DFT results

Within r2SCAN+D3(BJ)-ATM, Ti₂Cu₃Ga (R-3m) (constrained to the Sc₂Cu₃Ga lattice) is found to have a magnetization M of 0.52 μB/atom.